Simulation summary

formula & case & method & remark & quadrupole coupling C_Q of ¹¹⁵In [MHz] & field-gradient asymmetry η \\
\hline
amorphous InGaZnO4 & In atom (with a share of the trapped electrons; neighbours O at 2.14, 2.17, 2.18 and 2.23 Å; nearest metal In at 2.70 Å; 1.75 Å from the defect) at an O vacancy (charge 0; the missing O was bonded to 2 In and 1 Zn; nearest metals In at 1.8 Å, In at 1.8 Å, Zn at 2.9 Å, Zn at 3.4 Å and Ga at 3.6 Å) & DFT-r2SCAN & such values missed their lab check, which had only other elements; a learned potential made the glass & -153 & 0.51 \\